Calculated properties

Task: estimate the HISS result for an N dangling bond (backed by three Ga) with S in place of the N near the interface of SiO2 on the polar faces of GaN (d = 1.0 Å into GaN, interface 2: N-polar GaN(000$\bar{1}$)/SiO$_{2}$) (remark: one site in one model; the defect moves or rebonds away from this site; the same calculation in HSE06 missed its lab check).
Answer: trap energy E$_{T}$ − E$_{V}$ for the +2/+1 transition, with respect to the GaN valence band 0.10 eV